Simulation summary

Formula & Symmetry & Method & Formation energy [eV per atom] \\
\hline
HgCd$_4$S$_5$ & R3m & r²SCAN+rVV10 & -0.67 \\